Compound & Method & Unscreened Drude plasma energy [eV] & Smallest principal Drude plasma energy ħω_p [eV] & Energy of the lowest plasmon mode [eV] & Negative of the ratio of the real to the imaginary part of the permittivity at 633 nm & Absorptance averaged over the solar spectrum in the opaque limit [%] & Luminous transmittance T$_{lum}$ for a 10 nm thin film [%] \\
\hline
hexagonal AlPdY & r2SCAN meta-GGA & 3.92 & 3.13 & 13.72 & 0.14 & 41 & 33 \\